Calculations on Ag1 Sc1 Zn2 [Fm-3m, no. 225] with DFT-LDA yield a volume of 15.2 Å³/atom.